r²SCAN on r²SCAN+rVV10 geometries gives a surface O atom (bonded to H and Hf, and to Hf of the adsorbate; accepting an H bond from O; 1.7 Å below the adsorbate-free surface's top heavy atom) beside the adsorbed product of the step O-Hf(C5H5)(NMe2)2* + H2O → O-Hf(C5H5)(NMe2)(OH)* + HNMe2 (earlier: HfCp(NMe2)3 binds at O-H and loses NMe2 as HNMe2) on OH-terminated amorphous HfO₂ (6.7 OH nm⁻²) (adsorbed at an areal density of 0.84/nm²) (remark: one small patch, and a learned potential made the glass; the product may have lower forms) a ground-state partial charge on O from Bader analysis of -1.32 e and a final-state Bader charge of O, including the core-hole charge of -0.83 e.

DFT-r2SCAN predicts that the (Al_Ga + Sn_Ga) complex in beta-gallium oxide (C2/m, #12) (charge state +1, at the Ga site coordinated by 6 O at 1.94–2.07 Å) has an atoms-in-molecules (AIM) charge of one oxygen atom 1.2 Å from the defect's center of -1.38 e, an atoms-in-molecules (AIM) charge of one oxygen atom 1.4 Å from the defect's center of -1.37 e, an average net Bader charge of 2 oxygen atoms at a distance of 2.4 Å from the defect centre of -1.39 e, an atoms-in-molecules (AIM) charge of one oxygen atom 2.5 Å from the defect's center of -1.30 e, an atoms-in-molecules (AIM) charge of one oxygen atom 2.6 Å from the defect's center of -1.31 e and an atoms-in-molecules (AIM) charge of one gallium atom 2.7 Å from the defect's center of 1.99 e.

r²SCAN on r²SCAN+rVV10 geometries gives a surface O atom (bonded to Ti, and to Ti of the adsorbate; 0.3 Å above the adsorbate-free surface's top heavy atom) beside the adsorbed product of the step O-Ti(OEt)3* + H2O → O-Ti(OH)(OEt)2* + EtOH (earlier: Ti(OEt)4 monomer binds at O-H and loses OEt as EtOH) on hydroxyl-covered anatase TiO₂(001) with a terminal OH density of 4.7 × 10¹⁴ cm⁻² (adsorbed at an areal density of 0.78/nm²) (remark: the real surface's full reconstruction is left out; the product may have lower forms) a ground-state partial charge on O from Bader analysis of -1.06 e and a final-state Bader charge of O, including the core-hole charge of -0.69 e.

DFT-r2SCAN gives the (Si_Y + Si_Y) complex in C-type yttrium oxide (charge +2, on the Y site with 6 O at 2.25 to 2.33 Å, atom: O with 1 Si at 1.66 Å and 2 Y at 2.30 to 2.32 Å, 1.7 Å from the defect) a ground-state q_Bader(O) of -1.56 e and a change in O Bader charge relative to the perfect crystal of -0.09 e.